compound	space group	method	remark	SnO₂–SiO₂ mixing energy (P42/mnm endmembers as reference) [meV atom⁻¹]
O₈Si₃Sn	Immm	DFT (LDA)	doubtful: the cell and its end members may not have kept one structure	122.9
O₄SiSn	I4₁md	PET-OMAD-S (machine-learned potential)	doubtful: the cell and its end members may not have kept one structure	124.8